1. Ba2Zr2Pt3O8 [I4/mmm]: DFT (PBEsol) (remark: doubtful) electronic density of states near the Fermi level (within about 0.4 eV) 0.493 states/eV per atom
2. ordered Ge0.125Si0.875C [P3m1]: SevenNet-l3i5 (machine-learned potential) K0 209 GPa